crystal, symmetry, theory, result
K2TlSbCl6, R3, r²SCAN+rVV10, average Bader volume of K 21.8 Å3; average Bader volume of Tl 31.6 Å3; average Bader volume of Sb 19.1 Å3; average Bader volume of Cl 35.6 Å3
orthorhombic Ba2 Cd1 Ce1 Se5, Cmc2_1, r²SCAN+rVV10, avg. Bader charge (Ba) 1.46 e; avg. Bader charge (Ce) 1.84 e; avg. Bader charge (Cd) 0.73 e; avg. Bader charge (Se) -1.10 e
Zr3NiRh2Al3, P-62m, r2SCAN, modulus of elasticity in shear 62.0 GPa; elastic modulus (E) 164 GPa; transverse contraction ratio 0.32; mass density 6.84 g/cm^3; bulk modulus 156 GPa; universal anisotropy index A^U 1.2
CsAg2GaF6, R-3, r2SCAN, basal-plane hole effective mass 31 m0; hole effective mass along [001] 24 m0
cubic Ag6 Cl1 Gd1 O8, Fm-3m, r2SCAN, Im ε_inter at ħω = 0.5 eV 5.2; Im ε_inter at ħω = 0.75 eV 6.4; Im ε_inter at ħω = 1 eV 4.3; Im ε_inter at ħω = 1.25 eV 2.6; Im ε_inter at ħω = 1.5 eV 4.0; Im ε_inter at ħω = 2 eV 2.5
orthorhombic Ga2 Mg2 Zn1, Amm2, r2SCAN, Im ε_inter at ħω = 0.5 eV 102; Im ε_inter at ħω = 0.75 eV 43; Im ε_inter at ħω = 1 eV 35; Im ε_inter at ħω = 1.25 eV 29; Im ε_inter at ħω = 1.5 eV 23; Im ε_inter at ħω = 2 eV 30
Sr2Au3, R-3m, r2SCAN, Im ε_inter at ħω = 3 eV 3.6; Im ε_inter at ħω = 5 eV 3.8
tau-boride Hf2Co21B6, -, r²SCAN + SOC, spin magnetization 1.10 T